| Crystal | Space group | Functional | Electron momentum scattering time [fs] | Electron mobility μe along the most favorable axis, from full electron–phonon matrix elements [cm²/Vs] | Absolute value of the Seebeck coefficient S at n = 10¹⁸ cm⁻³ (n-type, same model) [μV/K] | n-type density-of-states effective mass from HSE06 bands [mₑ] | Acoustic-phonon contribution to the hole resistivity, to the nearest 5% [%] | Hole transport relaxation time τh [fs] |
|---|---|---|---|---|---|---|---|---|
| BeSiSb2 | I-42d, #122 | PBEsol, with HSE06's band energies | 140 | 740 | 350 | 0.55 | 30 | 260 |
| Be2Si2Sb3P | C2, #5 | PBEsol, with HSE06's band energies | 170 | 1000 | 330 | 0.44 | 10 | 260 |